* NiAl bicrystal (CsCl structure type) with Ni atoms replaced by Co at its Σ9 (221)[1-10] symmetric tilt boundary, 4.06 solute atoms per nm²: LDA + Landauer transport (remark: the same calculation in r2SCAN missed its lab check on pure metals' clean boundaries; a lower structure may exist; the solute hardly binds there; the solute's site lies off the boundary plane; what a magnetic solute adds depends strongly on the functional; the functionals differ on the solute's moment; may not be converged; its magnetic state is unsure) specific resistance added to the clean boundary's 0.010 fΩ m², specific resistance 1.05 fΩ m², mean electron reflection probability 52.8 %, Landauer conductance per area 0.5036 ×10¹⁵ S/m²
* Ti at the Σ3 (111)[1-10] symmetric tilt grain boundary in bcc W, substituting for W, 1.44 solute atoms per nm²: r²SCAN + Landauer transport (remark: this method missed its lab check on pure metals' clean boundaries; the solute hardly binds there; the solute's site lies off the boundary plane; the functionals differ widely on the added resistance; may not be converged) specific resistance added to the clean boundary's -0.060 fΩ m², specific resistance 1.41 fΩ m², mean electron reflection probability 54.4 %, Landauer conductance per area 0.3866 ×10¹⁵ S/m²
* Mn substituting for Ti at the (113) twin boundary in C54 TiSi2, 1.4 solute atoms per nm², with a the shortest axis and c the longest: PBEsol + Landauer transport (remark: the same calculation in r2SCAN missed its lab check on pure metals' clean boundaries; what a magnetic solute adds depends strongly on the functional; the functionals differ on the solute's moment; may not be converged; its magnetic state is unsure) specific resistance added to the clean boundary's 0.24 fΩ m², specific resistance 1.90 fΩ m², mean electron reflection probability 53.2 %, Landauer conductance per area 0.2807 ×10¹⁵ S/m²
* Zn-decorated Σ3(112)/[1-10] STGB in fcc-Ir, substituting for Ir, 1.38 solute atoms per nm²: PBEsol + Landauer transport (remark: the same calculation in r2SCAN missed its lab check on pure metals' clean boundaries; may not be converged) specific resistance added to the clean boundary's 0.102 fΩ m², specific resistance 0.665 fΩ m², mean electron reflection probability 57.2 %, Landauer conductance per area 0.8606 ×10¹⁵ S/m²